DFT results

| crystal | system | method | remark | result |
|---|---|---|---|---|
| unsupported 5-cation-layer HfO2 (101) slab cleaved from the tetragonal P42/nmc phase | planes indexed in a 3.6 × 3.6 × 5.2 Å lattice, strained by -1.5% along both in-plane axes, bare surfaces | r²SCAN+rVV10 | not checked against measurements | mean bond length in cation layer 1 (counted from the surface, mean of both faces) 2.158 Å; mean bond length in cation layer 2 (counted from the surface, mean of both faces) 2.150 Å; mean bond length in cation layer 3 (counted from the surface, mean of both faces) 2.149 Å |
| a free-standing (010) film of 6 cation layers cut from antipolar orthorhombic (Pbca) Hf0.5Zr0.5O2 | indexed on a 10.0 × 5.2 × 5.1 Å cell, Hf and Zr in alternate planes, at -1.5% biaxial strain, bare | r²SCAN+rVV10 | not checked against measurements | mean bond length in cation layer 1 (counted from the face with the higher vacuum level) 2.059 Å; mean bond length in cation layer 2 (counted from the face with the higher vacuum level) 2.123 Å; mean bond length in cation layer 3 (counted from the face with the higher vacuum level) 2.131 Å; mean bond length in cation layer 4 (counted from the face with the higher vacuum level) 2.131 Å; mean bond length in cation layer 5 (counted from the face with the higher vacuum level) 2.124 Å; mean bond length in cation layer 6 (counted from the face with the higher vacuum level) 2.059 Å |